Relaxed structures from a DFT study of randomly placed Mo atoms on Ru sites in Ru (P63/mmc); 3.1 per 100 lattice sites

They can include metastable forms, forms that only their symmetry keeps from distorting, and reference structures, such as a clean host or a free molecule. Many lattices were held, and may come from another functional. Learned potentials proposed many of the starting structures, and made any amorphous part.

A periodic cell (6 Mo and 186 Ru atoms), relaxed in PBEsol with the lattice free:
192
Lattice="5.3814 -9.3194 -8.4817 10.7611 0.0001 8.4804 -5.3824 -9.3207 8.4825" pbc="T T T"
Ru 5.365 -10.878 -5.307
Ru 4.038 -8.543 -5.306
Ru 6.726 -8.528 -5.301
Ru 2.687 -12.429 -3.18
Ru 5.379 -12.444 -3.178
Ru 4.025 -10.091 -3.179
Mo 6.721 -10.106 -3.219
Ru 9.421 -10.079 -3.168
Ru 2.695 -7.765 -3.19
Ru 5.367 -7.758 -3.186
Ru 8.085 -7.754 -3.186
Ru 4.031 -5.428 -3.184
Ru 2.687 -15.527 -1.059
Ru 1.343 -13.205 -1.06
Ru 4.036 -13.212 -1.057
Ru 6.725 -13.199 -1.061
Ru 2.689 -10.878 -1.06
Ru 5.362 -10.882 -1.052
Ru 10.764 -10.873 -1.07
Ru 4.032 -8.556 -1.062
Ru 1.346 -8.55 -1.065
Ru 9.428 -8.543 -1.054
Ru 12.109 -8.533 -1.053
Ru 2.695 -6.223 -1.06
Ru 5.377 -6.198 -1.062
Ru 8.077 -6.197 -1.063
Mo 1.345 -3.882 -1.058
Ru 4.039 -3.883 -1.066
Ru 8.083 -10.888 -1.047
Mo 6.732 -8.534 -1.021
Ru 2.695 -17.082 1.05
Ru 6.733 -5.441 1.05
Ru 5.383 -3.109 1.045
Ru -0.006 -17.085 1.052
Ru 1.343 -14.756 1.058
Ru 4.034 -14.756 1.062
Ru 6.726 -14.755 1.061
Ru 0.004 -12.426 1.058
Ru 2.694 -12.434 1.06
Ru 5.382 -12.433 1.068
Ru 8.07 -12.432 1.069
Ru 10.753 -12.421 1.069
Ru 1.344 -10.111 1.059
Ru 4.037 -10.098 1.067
Ru 6.727 -10.112 1.062
Ru 9.417 -10.091 1.068
Ru 12.103 -10.098 1.067
Ru 14.797 -10.083 1.062
Mo -0.003 -7.77 1.064
Ru 2.702 -7.766 1.062
Ru 5.374 -7.762 1.073
Ru 8.082 -7.76 1.074
Ru 10.762 -7.768 1.062
Ru 13.453 -7.761 1.06
Ru 1.358 -5.439 1.074
Ru 4.029 -5.435 1.058
Ru 9.415 -5.438 1.053
Ru -0.005 -3.102 1.065
Ru 2.698 -3.098 1.059
Ru 1.343 -0.777 1.063
Ru 4.034 -17.853 3.177
Ru -0.002 -15.527 3.173
Ru 2.684 -15.522 3.173
Ru 5.378 -15.529 3.18
Ru 8.074 -15.527 3.181
Ru -1.343 -13.204 3.17
Ru 1.347 -13.206 3.18
Ru 4.036 -13.202 3.183
Ru 6.725 -13.2 3.182
Ru 9.414 -13.208 3.186
Ru 12.107 -13.201 3.182
Ru 0.001 -10.87 3.179
Ru 2.688 -10.876 3.183
Ru 5.374 -10.874 3.188
Ru 8.075 -10.874 3.187
Ru 10.761 -10.874 3.177
Ru 13.452 -10.872 3.182
Ru 4.032 -8.554 3.186
Ru -1.356 -8.548 3.186
Ru 1.351 -8.547 3.187
Ru 6.725 -8.548 3.175
Ru 9.418 -8.547 3.185
Ru 12.107 -8.545 3.179
Ru -0.007 -6.208 3.198
Ru 2.691 -6.223 3.189
Ru 5.387 -6.213 3.187
Ru 8.072 -6.211 3.19
Ru 10.76 -6.216 3.171
Ru 13.455 -6.211 3.171
Ru -1.354 -3.891 3.189
Ru 1.346 -3.882 3.175
Ru 4.025 -3.898 3.185
Ru 6.729 -3.897 3.173
Ru 9.423 -3.889 3.164
Ru 2.685 -1.561 3.171
Mo 5.387 -1.555 3.183
Ru 5.377 -17.083 5.299
Ru 8.071 -17.077 5.297
Ru 1.343 -14.76 5.301
Ru 6.728 -14.753 5.301
Ru 9.418 -14.75 5.302
Ru 12.105 -14.76 5.299
Ru 4.039 -14.75 5.298
Ru -2.678 -12.424 5.289
Ru -0.003 -12.424 5.297
Ru 2.693 -12.424 5.301
Ru 5.381 -12.428 5.301
Ru 8.07 -12.429 5.303
Ru 10.759 -12.428 5.299
Ru -1.341 -10.098 5.304
Ru 1.339 -10.102 5.305
Ru 4.039 -10.094 5.304
Ru 6.724 -10.1 5.297
Ru 9.419 -10.106 5.297
Ru 12.095 -10.101 5.294
Ru -2.691 -7.756 5.306
Ru 0.002 -7.772 5.291
Ru 2.691 -7.772 5.31
Ru 5.374 -7.771 5.302
Ru 8.069 -7.768 5.297
Ru 10.761 -7.77 5.308
Ru 6.728 -5.453 5.305
Ru -1.358 -5.446 5.307
Ru 1.347 -5.439 5.31
Ru 4.038 -5.446 5.302
Ru 9.416 -5.447 5.296
Ru 12.11 -5.446 5.284
Ru 2.691 -3.122 5.301
Ru 5.369 -3.111 5.31
Mo 8.065 -3.104 5.294
Ru 10.769 -3.095 5.285
Ru 6.729 -0.763 5.31
Ru 9.409 -17.855 7.42
Ru 5.382 -15.528 7.421
Ru 8.073 -15.532 7.42
Ru 10.761 -15.526 7.419
Ru 1.356 -13.201 7.412
Ru 4.035 -13.195 7.422
Ru 6.725 -13.203 7.421
Ru 9.414 -13.204 7.422
Ru -2.695 -10.865 7.413
Ru 0.001 -10.87 7.429
Ru 2.694 -10.876 7.416
Ru 5.381 -10.876 7.42
Ru 8.073 -10.872 7.421
Ru 10.756 -10.875 7.424
Ru 9.41 -8.557 7.413
Ru -4.038 -8.543 7.423
Ru -1.34 -8.535 7.415
Ru 1.341 -8.536 7.417
Ru 4.032 -8.545 7.421
Ru 6.718 -8.544 7.419
Ru -0.004 -6.22 7.424
Ru 2.691 -6.215 7.424
Ru 5.377 -6.217 7.428
Ru 8.075 -6.212 7.421
Ru 10.745 -6.215 7.412
Ru 4.033 -3.892 7.434
Ru 6.718 -3.886 7.437
Ru 9.405 -3.894 7.428
Ru 8.074 -1.547 7.433
Ru 10.756 -1.54 7.416
Ru 6.726 -14.755 9.538
Ru 9.413 -14.757 9.538
Ru 5.384 -12.421 9.534
Ru 8.066 -12.431 9.539
Ru -1.353 -10.088 9.531
Ru 1.347 -10.093 9.529
Ru 4.04 -10.095 9.533
Ru 6.726 -10.096 9.538
Ru 9.414 -10.111 9.542
Ru 0.001 -7.767 9.542
Ru 2.693 -7.764 9.54
Ru 5.372 -7.769 9.542
Ru 8.058 -7.763 9.539
Ru 4.035 -5.439 9.547
Ru 9.404 -5.434 9.545
Ru 8.066 -3.1 9.533
Ru 2.686 -12.423 9.551
Ru 6.728 -5.443 9.55
Ru 6.726 -13.205 11.667
Ru 2.703 -10.87 11.652
Ru 5.387 -10.867 11.655
Ru 8.063 -10.872 11.655
Ru 1.345 -8.528 11.661
Ru 4.033 -8.541 11.662
Ru 6.726 -8.541 11.665
Ru 5.38 -6.21 11.663
Ru 8.07 -6.217 11.659
Ru 4.046 -10.086 13.78
Ru 6.726 -10.099 13.784
Ru 5.378 -7.759 13.782

A periodic cell (6 Mo and 186 Ru atoms), relaxed in PBEsol with the lattice free:
192
Lattice="-8.0618 9.3095 -4.2405 -2.6885 4.6551 12.7249 10.7705 9.3267 -0.0026" pbc="T T T"
Ru -6.716 8.529 -3.179
Ru -5.37 10.864 -3.183
Ru -2.675 10.859 -3.178
Ru -4.023 13.176 -3.182
Ru -1.337 13.198 -3.183
Ru 0.02 15.513 -3.189
Ru 2.7 15.535 -3.186
Ru 1.371 17.868 -3.187
Ru -4.031 5.433 -1.073
Ru -1.34 5.434 -1.061
Ru 1.332 5.421 -1.066
Ru -5.366 7.759 -1.052
Ru -2.689 7.762 -1.065
Ru -0.006 7.755 -1.063
Mo 2.692 7.768 -1.063
Ru -6.709 10.089 -1.065
Ru -4.031 10.094 -1.069
Ru -1.335 10.09 -1.061
Ru 1.355 10.112 -1.063
Ru 4.042 10.121 -1.062
Ru 6.739 10.1 -1.071
Ru -5.373 12.418 -1.062
Ru -2.676 12.417 -1.06
Ru 0.006 12.432 -1.063
Ru 2.701 12.419 -1.069
Ru 5.399 12.439 -1.056
Ru 8.088 12.43 -1.074
Ru -1.327 14.748 -1.056
Ru 1.363 14.757 -1.061
Ru 4.045 14.766 -1.075
Ru 0.028 17.068 -1.069
Ru 2.709 17.08 -1.068
Ru 4.058 8.557 1.046
Ru 4.039 13.208 1.049
Ru -0.004 1.544 1.062
Ru -1.34 3.878 1.06
Ru 1.347 3.866 1.06
Ru -2.695 6.21 1.058
Ru -0.004 6.216 1.059
Mo 2.694 6.194 1.101
Ru 5.398 6.218 1.059
Ru -6.721 8.533 1.054
Ru -4.029 8.543 1.055
Ru -1.336 8.537 1.058
Ru 6.737 8.548 1.073
Ru 1.335 8.554 1.069
Ru -8.063 10.861 1.06
Ru -5.37 10.866 1.064
Ru -2.681 10.863 1.056
Ru 0.003 10.874 1.061
Ru 2.698 10.871 1.064
Ru 5.392 10.872 1.05
Ru 8.086 10.874 1.051
Ru -6.709 13.184 1.072
Ru -4.032 13.179 1.07
Ru -1.338 13.2 1.059
Ru 1.358 13.196 1.059
Ru 6.748 13.207 1.052
Ru -2.678 15.519 1.064
Ru 0.014 15.512 1.063
Ru 2.704 15.536 1.06
Ru 5.401 15.519 1.055
Mo -1.331 17.855 1.06
Ru 1.369 17.865 1.054
Ru 0.01 3.103 3.184
Ru -4.015 5.434 3.184
Ru -1.34 5.438 3.18
Ru 1.342 5.427 3.196
Ru 4.053 5.426 3.193
Mo -5.371 7.761 3.185
Ru -2.669 7.763 3.181
Ru 0.009 7.757 3.187
Ru 2.692 7.774 3.179
Ru 5.381 7.761 3.18
Ru -6.716 10.102 3.18
Ru -4.026 10.106 3.182
Ru -1.34 10.088 3.177
Ru 1.357 10.102 3.183
Ru 4.038 10.092 3.189
Ru 6.749 10.099 3.169
Ru 9.42 10.101 3.181
Ru -8.066 12.42 3.183
Ru -5.374 12.416 3.186
Ru -2.673 12.421 3.183
Ru 0.002 12.431 3.182
Ru 2.689 12.413 3.182
Mo 5.394 12.433 3.18
Ru 8.101 12.419 3.18
Ru -4.022 14.75 3.182
Ru -1.339 14.75 3.178
Ru 1.359 14.751 3.18
Ru 4.031 14.767 3.176
Ru -2.68 17.073 3.193
Ru 0.017 17.085 3.184
Ru 2.691 17.086 3.179
Ru 1.362 19.409 3.176
Ru -1.341 3.886 5.304
Ru -2.687 6.213 5.302
Ru -0.001 6.212 5.309
Ru 2.692 6.211 5.299
Ru -4.022 8.543 5.308
Ru -1.335 8.536 5.303
Ru 1.342 8.539 5.308
Ru 4.034 8.544 5.306
Ru -8.063 10.862 5.304
Ru -5.372 10.861 5.3
Ru -2.68 10.868 5.299
Ru 0.003 10.868 5.298
Ru 2.697 10.864 5.298
Ru 5.378 10.877 5.315
Ru 8.089 10.884 5.3
Ru -9.407 13.192 5.308
Ru -6.715 13.19 5.301
Ru -4.028 13.193 5.299
Ru -1.339 13.203 5.297
Ru 1.352 13.198 5.308
Ru 4.039 13.22 5.3
Ru 6.747 13.208 5.307
Ru -5.367 15.516 5.301
Ru -2.679 15.525 5.308
Ru 0.004 15.524 5.3
Ru 2.712 15.535 5.292
Ru 5.394 15.523 5.307
Ru -4.019 17.847 5.31
Ru -1.333 17.854 5.296
Ru 1.358 17.865 5.308
Ru 4.044 17.867 5.305
Ru 0.027 20.186 5.306
Ru -1.341 5.433 7.426
Ru 1.349 5.438 7.425
Ru -5.373 7.76 7.413
Ru -2.686 7.757 7.427
Ru 0.005 7.76 7.426
Ru 2.695 7.764 7.423
Ru -6.713 10.095 7.426
Ru -4.029 10.094 7.427
Ru -1.343 10.09 7.415
Ru 1.355 10.099 7.417
Ru 4.044 10.096 7.43
Ru 6.736 10.11 7.436
Ru -8.059 12.416 7.425
Ru -5.374 12.416 7.421
Ru -2.684 12.415 7.417
Ru -0.003 12.415 7.423
Ru 2.711 12.412 7.414
Ru 5.393 12.431 7.412
Ru 8.09 12.429 7.429
Ru -6.71 14.742 7.423
Ru -4.024 14.747 7.422
Ru -1.33 14.754 7.415
Ru 1.36 14.769 7.409
Ru 4.044 14.763 7.433
Ru 6.746 14.76 7.435
Ru -5.364 17.064 7.422
Ru -2.671 17.079 7.425
Ru 0.014 17.081 7.421
Ru 2.706 17.083 7.429
Ru -1.321 19.409 7.418
Ru 1.362 19.413 7.424
Ru 0.023 21.74 7.422
Ru -2.682 6.209 9.545
Ru 0.004 6.207 9.546
Ru -4.027 8.536 9.541
Ru -1.343 8.527 9.538
Ru 1.348 8.535 9.536
Ru 0.006 10.847 9.545
Ru -8.061 10.864 9.542
Ru -5.377 10.864 9.543
Ru -2.682 10.868 9.54
Ru 2.697 10.861 9.536
Ru -6.718 13.188 9.542
Ru -4.032 13.196 9.539
Ru -1.359 13.206 9.531
Mo 1.365 13.207 9.498
Ru 4.062 13.206 9.547
Ru 6.744 13.201 9.544
Ru -2.68 15.525 9.542
Ru 0.001 15.531 9.542
Ru 2.714 15.544 9.543
Ru 5.395 15.533 9.541
Ru -1.33 17.863 9.538
Ru 1.358 17.859 9.541
Ru 4.056 17.867 9.535
Ru 5.385 10.876 9.551
Ru -1.341 5.431 11.668
Ru -2.687 7.751 11.666
Ru 0.006 7.765 11.665
Ru 1.368 10.086 11.655
Ru 4.044 10.097 11.663
Ru 2.716 12.414 11.667
Ru 5.401 12.427 11.664
Ru 6.742 14.757 11.659

A periodic cell (6 Mo and 186 Ru atoms), relaxed in PBEsol with the lattice free:
192
Lattice="1.3453 -2.3294 12.719 -12.1221 -6.998 -0.0003 6.7219 -11.6418 -4.2382" pbc="T T T"
Ru -5.399 -17.082 -3.197
Ru -2.706 -17.08 -3.175
Ru -4.047 -14.754 -3.175
Ru -1.369 -14.748 -3.185
Ru 1.333 -14.745 -3.168
Ru -0.018 -12.428 -3.193
Ru 2.678 -12.416 -3.198
Ru 5.38 -12.421 -3.184
Ru 4.026 -10.088 -3.162
Ru -4.05 -17.86 -1.06
Ru -5.395 -15.526 -1.06
Ru -2.707 -15.527 -1.059
Ru -0.024 -15.527 -1.068
Ru -6.743 -13.201 -1.063
Ru -4.047 -13.202 -1.056
Ru -1.356 -13.202 -1.057
Ru 1.325 -13.192 -1.069
Mo 4.023 -13.193 -1.051
Ru -8.081 -10.878 -1.058
Ru -5.395 -10.872 -1.067
Ru -2.701 -10.867 -1.066
Ru -0.011 -10.869 -1.063
Ru 2.673 -10.856 -1.07
Ru 5.389 -10.855 -1.068
Ru -4.053 -8.551 -1.059
Ru -6.742 -8.547 -1.068
Ru -1.34 -8.543 -1.074
Ru 1.342 -8.534 -1.06
Ru 4.039 -8.524 -1.066
Ru -2.695 -6.197 -1.075
Ru -0.002 -6.213 -1.062
Ru 2.688 -6.202 -1.061
Ru 1.346 -3.877 -1.061
Mo -2.691 -7.761 1.024
Ru -4.062 -5.44 1.049
Ru -2.694 -3.114 1.047
Ru -5.394 -17.078 1.055
Ru -2.697 -17.089 1.056
Ru -6.735 -14.751 1.059
Ru -4.057 -14.758 1.062
Ru -1.374 -14.754 1.061
Mo 1.332 -14.751 1.056
Ru -8.089 -12.431 1.06
Ru -5.402 -12.429 1.06
Ru -2.707 -12.426 1.06
Ru -0.02 -12.423 1.063
Ru 2.683 -12.425 1.072
Ru 5.382 -12.426 1.065
Ru -9.433 -10.101 1.06
Ru -6.74 -10.096 1.062
Ru -4.053 -10.117 1.055
Ru -1.368 -10.102 1.061
Ru 1.324 -10.086 1.062
Mo 4.028 -10.097 1.059
Ru -10.781 -7.779 1.064
Ru -8.093 -7.773 1.057
Ru -5.41 -7.765 1.054
Ru 0.006 -7.76 1.059
Ru 2.682 -7.753 1.057
Ru -6.735 -5.447 1.054
Ru -1.341 -5.425 1.058
Ru 1.337 -5.431 1.061
Ru 0.001 -3.1 1.057
Ru -4.048 -17.852 3.178
Ru -1.358 -17.865 3.186
Ru -5.402 -15.535 3.181
Ru -2.702 -15.533 3.18
Ru -0.021 -15.532 3.188
Ru 2.686 -15.532 3.195
Ru -6.744 -13.21 3.183
Ru -4.048 -13.206 3.179
Ru -1.348 -13.205 3.179
Ru 1.336 -13.198 3.196
Ru 4.028 -13.193 3.167
Ru 6.719 -13.206 3.183
Ru -8.081 -10.88 3.178
Ru -5.402 -10.883 3.18
Ru -2.692 -10.877 3.182
Ru -0.009 -10.87 3.185
Ru 2.681 -10.87 3.199
Ru 5.388 -10.868 3.197
Mo -4.051 -8.553 3.218
Ru -1.333 -8.553 3.185
Ru -9.432 -8.548 3.182
Ru -6.753 -8.55 3.18
Ru 1.352 -8.537 3.182
Ru 4.039 -8.525 3.187
Ru -8.078 -6.22 3.178
Ru -5.389 -6.208 3.181
Ru -2.693 -6.198 3.184
Ru -0.005 -6.218 3.176
Ru 2.692 -6.21 3.18
Ru -4.045 -3.897 3.171
Ru -1.33 -3.886 3.179
Ru 1.35 -3.879 3.178
Ru 0.018 -1.557 3.18
Mo -4.054 -19.416 5.302
Ru -5.406 -17.075 5.309
Ru -2.697 -17.077 5.305
Ru -0.017 -17.088 5.309
Ru -6.743 -14.757 5.307
Ru -4.052 -14.757 5.301
Ru 1.33 -14.754 5.291
Ru -1.361 -14.749 5.307
Ru 4.031 -14.749 5.305
Ru -8.088 -12.437 5.3
Ru -5.399 -12.431 5.302
Ru -2.704 -12.428 5.301
Ru -0.017 -12.43 5.311
Ru 2.679 -12.43 5.311
Ru 5.358 -12.42 5.309
Ru -9.435 -10.108 5.292
Ru -6.739 -10.104 5.3
Ru -4.049 -10.119 5.313
Ru -1.363 -10.097 5.307
Ru 1.331 -10.085 5.31
Ru 4.03 -10.091 5.293
Ru -10.778 -7.777 5.312
Ru -8.087 -7.777 5.299
Ru -5.409 -7.768 5.314
Ru -2.684 -7.767 5.298
Ru 0 -7.767 5.31
Ru 2.683 -7.764 5.309
Ru -6.742 -5.456 5.301
Ru -4.047 -5.46 5.307
Ru -1.346 -5.441 5.307
Ru 1.339 -5.437 5.3
Ru -2.681 -3.117 5.307
Ru 0.01 -3.117 5.293
Ru -4.047 -17.851 7.428
Ru -1.364 -17.863 7.421
Ru -5.395 -15.529 7.421
Ru -2.703 -15.528 7.424
Ru -0.011 -15.529 7.418
Ru 2.679 -15.527 7.413
Ru -6.738 -13.204 7.422
Ru -4.049 -13.204 7.42
Ru -1.353 -13.197 7.419
Ru 1.334 -13.202 7.417
Ru 4.032 -13.189 7.412
Ru 6.714 -13.194 7.422
Ru -8.083 -10.88 7.419
Ru -5.4 -10.878 7.426
Ru -2.693 -10.873 7.429
Ru -0.009 -10.87 7.425
Ru 2.688 -10.866 7.417
Ru 5.381 -10.866 7.42
Ru -9.422 -8.555 7.416
Ru -6.738 -8.554 7.425
Ru -4.039 -8.545 7.409
Ru -1.346 -8.549 7.427
Ru 1.346 -8.541 7.42
Ru 4.036 -8.536 7.419
Ru -5.385 -6.21 7.425
Ru -2.7 -6.211 7.424
Ru -0.002 -6.212 7.42
Ru 2.691 -6.209 7.422
Ru -1.339 -3.885 7.431
Ru 1.352 -3.883 7.422
Ru -5.399 -17.088 9.541
Ru -6.745 -14.756 9.539
Ru -4.05 -14.76 9.538
Ru -1.361 -14.755 9.54
Ru -8.082 -12.439 9.539
Ru -5.395 -12.435 9.539
Ru -2.703 -12.435 9.536
Ru -0.017 -12.428 9.535
Ru 2.676 -12.416 9.529
Ru -9.429 -10.116 9.536
Ru -6.743 -10.101 9.54
Ru -4.05 -10.097 9.532
Ru -1.357 -10.098 9.55
Ru 1.339 -10.088 9.532
Ru 4.026 -10.091 9.531
Ru -8.075 -7.769 9.543
Ru -5.385 -7.773 9.539
Ru -2.707 -7.77 9.529
Ru 0.003 -7.768 9.533
Ru 2.685 -7.767 9.539
Ru -1.356 -5.445 9.54
Ru 1.342 -5.436 9.537
Ru -0.004 -3.124 9.54
Ru -4.047 -5.447 9.551
Ru 0.006 -6.207 11.647
Ru 1.352 -3.879 11.65
Ru -8.086 -10.881 11.657
Ru -9.418 -8.555 11.663
Ru -6.734 -8.548 11.658
Ru -4.037 -8.545 11.652
Ru -5.387 -6.214 11.661
Ru -2.702 -6.214 11.656
Ru -1.345 -3.887 11.67
